{"formula": "cubic TaNb3", "sg": "Fm-3m", "xc": "PET-OMat-S (machine-learned potential)", "atomic volume [Å³ per atom]": 18.3}